With r2SCAN, we obtain for B trapped at a vacancy of N in ZrN in Fm-3m (remark: not checked against measurements) a log10 of the vacancy-to-host-atom ratio at which half of the boron is trapped at 100 °C of -63.3, a log10 of the vacancy-to-host-atom ratio at which half of the boron is trapped at 400 °C of -34.8 and a log10 of the vacancy-to-host-atom ratio at which half of the boron is trapped at 800 °C of -21.6.
With TASK on r2SCAN+rVV10 geometries, we obtain for a ferroelectric Pca2_1 Hf0.5Zr0.5O2(001) film sandwiched between W(110) electrodes under short-circuit conditions (8 cation planes thick, ordered alloy, bcc W strained to fit the film, abrupt single-domain model, polarization counted from cubic fluorite, with Sc in place of all the outermost cations and 1/2 O removed for each outermost cation at its top interface, polarized toward the top interface) (remark: not checked against measurements; the film became distorted at an interface) an out-of-plane electric field E_film (negative if opposed to the polarization P) of -3.9 MV/cm.
With r2SCAN+rVV10, we obtain for the reaction Si-O + CH3OH → Si-OCH3 + H-O of one molecule with one Si-O bond in amorphous organosilicate dielectric (SiCOH) averaging 0.33 methyl groups per silicon atom (simulated as Si30C10O55H30) (at one 1.6 Å bond picked as typical, with the attacked Si bonded to 4 O, and the leaving O to 2 Si at an angle of 147° to the bond) (remark: the glass is a bond-switching model; leaves out any barrier to the bond's final parting) a ZPE(TS) − ZPE(free gas) − ZPE(empty glass) of -0.04 eV.
Calculations on the C-Sc pair (C_O–Sc_Hf) in hafnium zirconate in Pc, monoclinic (polar orthorhombic phase, Hf and Zr in alternate (001) planes, charge 0, spin 1/2, on the O site with 2 Hf and 1 Zr at a mean 2.11 Å, about C1 symmetry, nucleus: Zr with 6 O at 2.04 to 2.34 Å and 1 C at 2.36 Å, 2.36 Å from the atom with the most spin) with HSE06 (remark: this charge is never the stable one) yield a f-projected spin magnetization within the atom's PAW sphere of 0.001 electrons.